First-principles data

optPBE-vdW gives the point defect Pd_Ag (site 4 of 9) in trigonal Sn4Ag9Au3 (space group P3m1) (doped with 11.1% palladium) a density of states within about 0.4 eV of the Fermi energy of 0.354 states/eV per atom.